{"formula": "a-InGaO (In:Ga = 1:5)", "case": "Ga atom (bonded to 4 O at 1.85 to 1.89 Å), quenched sample no. 5, free of defects", "xc": "r2SCAN meta-GGA", "remark": "such values missed their lab check; a learned potential made the glass", "gallium-71 quadrupolar coupling C_Q [MHz]": 13.5, "quadrupole asymmetry parameter η": 0.59}